First-principles data

| crystal | space group | case | theory | work function φ [eV] |
|---|---|---|---|---|
| Nb5Cu (110) | #123 | 7.0 Å film | DFT (PBEsol) | 4.64 |